Ta2P3Se8 [Pbam, no. 55] was studied in r2SCAN+rVV10, where its resistivity times mean free path along worst axis equals 131 ×10⁻¹⁶ Ω m².
Sc3MgIr4 [R-3m, no. 166] was studied in r²SCAN, where its resistivity times mean free path along worst axis equals 11.4 ×10⁻¹⁶ Ω m².